Computed values

- 4H-SiC (P63mc), B on C's site next to N on C's site, 4H polytype, charge +1, spin 1/2, on the hexagonal site of C and the quasi-cubic site of C, about C1 symmetry, nucleus: Si with 3 C at 1.87 to 1.90 Å and 1 B at 2.00 Å, 2.0 Å from the atom with the most spin: DD-PBE0 on HSE06 geometries net spin on the atom (in its Voronoi cell) 0.090 electrons
- gas-phase reaction MoCl4(thf)2 + NH3 → MoCl3(NH2)(thf)2 + HCl, thf: tetrahydrofuran: ωB97M-V//PBE0-D3(BJ) (remark: not checked against measurements) reaction enthalpy at 298 K 23.4 kJ/mol, Gibbs energy of reaction at 298 K and 1 bar 19 kJ/mol, Gibbs energy of reaction at 500 K and 1 bar 16 kJ/mol, Gibbs energy of reaction at 700 K and 1 bar 13 kJ/mol
- amorphous InGaZnO$_4$ with a low mass density of 5.53 g cm⁻³, In atom (neighbours O at 2.01, 2.02, 2.10 and 2.24 Å; nearest metal Zn at 3.09 Å; 2.17 Å from the defect) at an O vacancy (charge +2; the missing O was bonded to 2 In and 1 Ga; nearest metals In at 2.2 Å, Ga at 2.3 Å, In at 2.4 Å, In at 3.3 Å and Ga at 3.6 Å): HSE06 ΔSCF on r²SCAN geometries (remark: not checked against measurements; a learned potential made the glass; without the cell's charged background, about 0.2 eV higher per unit of positive charge) core-level In 3d binding-energy shift (relative to its element's mean in the defect-free film) 0.96 eV
- Al(N(CH$_3$)$_2$)(CH$_3$)$_2$(ads) on Al$_3$Sc(111) terminated by a mixed Al/Sc layer: r²SCAN+rVV10//rev-vdW-DF2 (remark: the same calculation in rev-vdW-DF2 missed its lab check on binding energies) harmonic free energy of adsorption at 10 Pa (200 °C) -0.25 eV, harmonic free energy of adsorption at 10 Pa (300 °C) 0.06 eV, harmonic free energy of adsorption at 10 Pa (400 °C) 0.36 eV
- free-standing (011) slab of monoclinic (P21/c) HfO$_2$ with 8 cation layers, clean surface: r²SCAN+rVV10 (remark: not checked against measurements) mean bond length of O bound to 2 cations (at the surface) 1.97 Å, mean Bader charge of O bound to 2 cations (at the surface) -1.22 e, mean bond length of O bound to 3 cations (at the surface) 2.11 Å, mean Bader charge of O bound to 3 cations (at the surface) -1.32 e
- oxygen vacancy near the a-HfO$_2$/a-In$_3$GaZn$_2$O$_8$ interface, 1.4 Å into the amorphous HfO2 from interface 2, total charge +1, reaction: H in the O vacancy → the vacancy + H on a nearby anion: DFT (r2SCAN) (remark: one path at one site in one model; only H's modes are counted; not checked against measurements) zero-point correction to the forward barrier (with hydrogen) -0.070 eV, zero-point correction to the forward barrier (with deuterium) -0.050 eV, zero-point correction to the reverse barrier (with hydrogen) -0.179 eV, zero-point correction to the reverse barrier (with deuterium) -0.127 eV, zero-point correction to the reaction energy (with hydrogen) 0.109 eV, zero-point correction to the reaction energy (with deuterium) 0.077 eV
- gas-phase reaction AlH2Cp → AlH + CpH: ωB97M(2)//PBE0-D3(BJ) (remark: the same calculation in ωB97M-V missed its lab check on main-group barriers; a bond opens before this saddle, over an unknown barrier) activation enthalpy at 298 K (one step) 214.0 kJ/mol
- O vacancy with 2 added F atoms near the amorphous HfO$_2$/amorphous In$_2$O$_3$ interface, 1.3 Å from interface 1 on the amorphous In$_2$O$_3$ side: hybrid DFT (HSE06) (remark: one site in one model; not checked against measurements) binding energy (positive if bound) relative to 2 free F atoms (charge 0 before and after) 9.90 eV
- Si(111) with a full layer of H, one on each top Si atom, etch step (*Si)SiCl3 + HCl(g) → *SiH + SiCl4(g) (HCl breaking the last Si-Si back bond; once the site has reacted with 2 HCl), 1.15 nm² supercell: transition-state theory on r²SCAN+rVV10 (remark: this method missed its lab check on barriers; a higher saddle may lie on the way; other bonds change too) log10 of the rate of crossing the barrier in s⁻¹ (from the gas at 1 Torr, per free site, 25 °C) -23.0, log10 of the rate of crossing the barrier in s⁻¹ (from the gas at 1 Torr, per free site, 250 °C) -11.8, log10 of the rate of crossing the barrier in s⁻¹ (from the gas at 1 Torr, per free site, 600 °C) -5.7, log10 of the rate constant of crossing the barrier in s⁻¹ (from the adsorbed state, 25 °C) -16.7, log10 of the rate constant of crossing the barrier in s⁻¹ (from the adsorbed state, 250 °C) -4.6
- surface dissociation step CH$_3$CN* + * → CH$_2$CN* + H* on Al/Co-terminated CoAl(110): harmonic transition-state theory on RPBE//rev-vdW-DF2 log10 of the forward rate constant in s⁻¹ (200 °C) -1.7, log10 of the forward rate constant in s⁻¹ (300 °C) 0.8, log10 of the forward rate constant in s⁻¹ (400 °C) 2.6, log10 of the backward rate constant in s⁻¹ (300 °C, per site at unit coverages) 3.5, log10 of the reaction probability per collision from the gas (300 °C) -6.6
- monoclinic (P21/c) Hf0.5Zr0.5O2 with S on 3.12% of the anion sites, zero stress, one Hf$_{16}$Zr$_{16}$O$_{62}$S$_2$ special quasirandom structure (SQS): hybrid DFT (HSE06) (remark: not checked against measurements) calculated band gap (counting any defect levels) 3.81 eV
- amorphous In-Ga-Zn oxide (In:Ga:Zn = 1:1:4), Zn atom (bonded to 4 O at 1.91 to 2.06 Å), defect-free, quenched sample 2: LAK on r²SCAN geometries (remark: such values missed their lab check; a learned potential made the glass) quadrupole coupling C_Q of ⁶⁷Zn 23.4 MHz
- AlRu (Pm$\bar{3}$m), under (001)[100] shear, all other stress components relaxed: DFT (r2SCAN) (remark: past the first instability in r2SCAN) lowest phonon frequency (over a small supercell's wavevectors without the translations, negative if imaginary, at 17.5% shear strain) -1.40 THz, lowest phonon frequency (over a small supercell's wavevectors without the translations, negative if imaginary, at 21% shear strain) -2.95 THz, lowest phonon frequency (over a small supercell's wavevectors without the translations, negative if imaginary, at 24.5% shear strain) -3.58 THz
- freestanding anatase (I41/amd) TiO$_2$ (101) slab with 4 cation layers, (2×1) surface cell of 39 Å², 4 HF adsorbed per side: r²SCAN on r²SCAN+rVV10 geometries (remark: not checked against measurements; some molecules are loosely bound and turn easily; sensitive to the arrangement of H) magnitude of the difference between its faces' vacuum levels 0.47 eV
- Sn$_3$Ca (Pm$\bar{3}$m), r2SCAN-optimized geometry: r²SCAN with spin–orbit coupling + Boltzmann transport with a constant mean free path (remark: the same calculation in r2SCAN missed its lab check; the lattice has imaginary phonons at 295 K in one or more functionals) ordinary weak-field Hall coefficient at 295 K (negative if electron-like) 3.62 ×10⁻¹⁰ m³/C
- gas-phase dissociation Y(vinyl)Cl2 → YCl2 + C2H3: r²SCAN-D4//ωB97X-D3(BJ) (remark: not checked against measurements) bond dissociation energy at 0 K 3.34 eV
- HF-induced Si–C bond rupture in Si(OH)$_3$-CH$_2$SiH$_3$ (a molecular model of SiC or SiCO) in aqueous media, 3 additional explicit water molecules, 1 M etchant, dissociative pathway: ωB97M-V/SMD//B3LYP-D4 (remark: this method missed its lab check) Gibbs energy of the reactant complex relative to the separated reactants (25 °C) 16.9 kJ/mol, Gibbs energy of the first transition state relative to the separated reactants (H transfer, 25 °C) 156.4 kJ/mol, Gibbs energy of the first intermediate relative to the separated reactants (with the bond whole, 25 °C) 155.0 kJ/mol, Gibbs energy of the second intermediate relative to the separated reactants (with the bond broken and nothing in its place, 25 °C) 119.7 kJ/mol, Gibbs energy of the product complex relative to the separated reactants (25 °C) -83.0 kJ/mol
- amorphous SiO$_2$ surface with 4.1 OH groups per nm², band of the umbrella of CH3 bonded to N (2 modes per cell) at the reacting site after the step O-H* + O-Hf(C5H5)(NMe2)2* → (O)2Hf(C5H5)(NMe2)* + HNMe2 (earlier: HfCp(NMe2)3 binds at O-H and loses NMe2 as HNMe2), 1.5 nm² surface cell: DFT (PBEsol) (remark: not checked against measurements; one small patch, and a learned potential made the glass; the product may have lower forms) infrared intensity (per cell, field normal to the surface) 2.1 km/mol
- the aqueous conversion of [Hg(NH3)2(H2O)3]²⁺ (trigonal bipyramidal, singlet) to [Hg(NH3)2]²⁺ (linear, singlet), balanced by liquid water: r²SCAN-D4/SMD//B3LYP-D4 with no outer waters (remark: not checked against measurements) standard Gibbs energy change at 25 °C 2.7 kJ/mol
- Cl_i defect in amorphous In-Ga-Zn oxide, cation ratio In:Ga:Zn = 2:1:1, charge -1, as a chloride ion, with Cl bonded to Zn at 2.34 Å, Zn at 2.37 Å, Ga at 2.69 Å: DFT (r2SCAN) (remark: a learned potential made the glass) highest harmonic wavenumber of the defect's atoms, with the host held 316 cm-1, Bader charge of that Cl -0.67 e
- S$_2$O$_3$²⁻ dissolved in water, singlet; ligand, in any protonation state: thiosulfate: ωB97M-V/SMD//B3LYP-D4 with 12 explicit outer waters mean total intrinsic atomic orbital charge on the outer waters -0.51 e
- organosilicate glass (SiCOH) with CH2 as a quarter of its bridges (modelled as Si32C16O48H32), reaction Si-C + HCl → Si-Cl + H-C of one molecule with one Si-C bond, at one 1.84 Å bond picked as typical, with the attacked Si bonded to 3 O and 1 C, and the leaving C to 2 H and 2 Si at angles of 105°, 106° and 132° to the bond: PBE0-D3(BJ) on r²SCAN+rVV10 geometries (remark: the same calculation in r2SCAN+rVV10 missed its lab check on reaction energies; the glass is a bond-switching model) reaction energy (from the free gas and the empty glass, negative if favourable) 0.50 eV
- gas-phase reaction Zr(SiH3)(OMe)3 → Zr(OMe)3 + SiH3: PBE0-D3(BJ) Zr-Si distance to the leaving ligand in the reactant 2.775 Å, total Wiberg-Mayer bond order to the leaving ligand 0.84, relaxed force constant of the bond that breaks 102 N/m, Bader charge on the leaving ligand in the reactant -0.50 e, electronic dissociation energy to unrelaxed fragments 278 kJ/mol
- gas-phase reaction Hf(NHtBu)(NMe2)3 → Hf(NMe2)3 + NHtBu: CCSD(T)//PBE0-D3(BJ) (remark: not checked against measurements) bond dissociation enthalpy at 298 K 427.9 kJ/mol